GGA-PBEsol gives a neutral Li_{i} center in LiO (space group P-62m, hexagonal) (36-atom simulation cell) a maximum displacement of a host atom from its unrelaxed position of 0.274 Å. r²SCAN predicts that a neutral Ga_{Cr} center in CrGaO3 (space group R3c, rhombohedral) (40-atom simulation cell) has a calculated largest energy gap near the Fermi level of 2.451 eV and a calculated energy of the lowest unoccupied state relative to the highest occupied state of 2.451 eV. GGA-PBE gives Pb substituting for Sn in Au2AgSn (space group P-6m2) (1 in 8) (remark: doubtful: it includes the strain energy of another functional's geometry) a ΔE_sub of 0.25 eV. LDA predicts that the (110) surface of zinc-blende SiGe (space group F-43m) (13.7 Å film, hydrogen-capped) has an ionization potential of 4.55 eV. r²SCAN predicts that Al3AsSb2 (space group Imm2) has a unit-cell parameter a of 4.254 Å, a unit-cell parameter b of 12.76 Å, a unit cell dimension c of 6.007 Å, a D_calc of 4.069 g/cc, an average nearest-neighbor distance ⟨d_NN⟩ of 2.538 Å and a minimum nearest-neighbour distance of 2.469 Å. r2SCAN+rVV10 predicts that Ni2PI (100) (space group Pmn21, orthorhombic) (5.2-Å-thick slab) (remark: doubtful: it includes the strain energy of another functional's geometry) has a surface energy per unit area of 0.53 J/m^2. GGA-PBE gives a neutral Va_{F} center in sellaite (MgF2) (24-atom host supercell, Mg-rich regime) an E_f of 1.46 eV. HSE06@PBE predicts that CdAs (010) (space group Pbca, orthorhombic) (11.7-Å-thick slab) has a calculated bandgap of 0.98 eV. SevenNet-l3i5 (machine-learned potential) predicts that Y2VPO8 (space group I-4m2, tetragonal) has a θ_D^el of 487.6 K. GGA-PBEsol predicts that B substituting for N (next to 2 Hf, 2 Ti and 2 Zr) in HfZr2TiN2 (space group Amm2) (1 in 8) has a density of states N(E) averaged over approximately E_F ± 0.4 eV of 0.531 states/eV per atom. RPBE gives the (11-20) surface of Cu4Al3 (space group R-3m) (4.0 Å film) a WF of 4.07 eV. r2SCAN+D3(BJ) predicts that a neutral Cu_{i} center in cubic perovskite CsCdF3 (space group Pm-3m, cubic) (supercell size: 40 atoms, reference: pure elements) (remark: doubtful: it includes the strain energy of another functional's geometry) has an E_f of 4.45 eV.